hydroxylated monoclinic ZrO2(-111) surface (4.5 bridging OH/nm²), surface Zr atom (bonded to 6 O, and to C of the adsorbate; 1.6 Å below the adsorbate-free surface's top heavy atom) beside the adsorbed product of the step OH* + aniline → NHPh* + H2O, coverage = 0.75/nm2; PBEsol ΔSCF on r2SCAN+rVV10 geometries (remark: its lab check passed, but had no case like this; its calibration, in a metal, may not carry over; the product may have lower forms; less sure for a transition metal in a compound); Zr 3d5/2 binding energy (referenced to the vacuum level of the adsorbate-free surface, calibrated to one measured line): 185.47 eV
low-cristobalite SiO2 (101) facet terminated by single silanols at 4.9/nm², Zr atom (in C6H17N2OZr; bonded to 2 N and O, and to 2 O of the surface) of the adsorbed product of the step O-Zr(NEtMe)3* + H2O → O-Zr(NEtMe)2(OH)* + HNEtMe (earlier: Zr(NEtMe)4 binds at O-H and loses NEtMe as HNEtMe), coverage = 0.61/nm2; HSE06 ΔSCF on r2SCAN+rVV10 geometries (remark: its lab check passed, but had no case like this; its calibration, in a metal, may not carry over; the product may have lower forms; less sure for a transition metal in a compound); Zr 3d5/2 binding energy (referenced to the vacuum level of the adsorbate-free surface, calibrated to one measured line): 186.33 eV